DFT results

[r²SCAN] monoclinic HfO2 (-111) slab, initially bare and then modified by exchanging O for 2 F (0.8 per nm²), recoil ejection of HfF2 from the surface, kick along the outward normal to the entire HfF2 group with the ligands it shares with neighbours, 5 Hf–O and 3 F–Hf surface bonds, Hf 1.23 Å beneath the top atom, cell area 1.31 nm², 0 K (remark: not checked against measurements): unrelaxed removal energy of neutral HfF2 (all atoms fixed) = 21.65 eV
[PBEsol on r2SCAN geometries] H/Si(100)-(2×1) (1 H per dimer atom, then H → Br at 6.8 nm⁻²), recoil ejection of SiBr from the surface, COM kick to SiBr along the outward normal, 3 Si-Si bonds to slab, group's Si at depth 2.10 Å from topmost atom, A_cell = 1.18 nm², T = 0 K (remark: the same calculation in r2SCAN missed its lab check on differences between elements' cohesive energies): unrelaxed removal energy of neutral SiBr (all atoms fixed) = 6.11 eV